According to HSEsol, CsCuTe in P6₃/mmc has a volume per atom of 32.6 Å^3/atom.

According to DFT-r2SCAN, AlCaLaO₄ in I4mm has a volume per atom of 12.1 Å^3/atom.

At the DFT-PBE level, Ga₂HfNi₃ in P-3m1 shows a volume per atom of 13.6 Å^3/atom.

At the DFT-r2SCAN level, C₂Li₁₂O₅ in Pmmm shows a volume per atom of 8.8 Å^3/atom.